Q: What does r²SCAN+rVV10 give for LaCmO2Br2 [P4mm]?
A: The total magnetic moment is 0.00 μB per formula unit.

Task: estimate the r²SCAN+rVV10 result for CmI$_{3}$ [R-3, #148].
Answer: total magnetic moment 0.00 μB per formula unit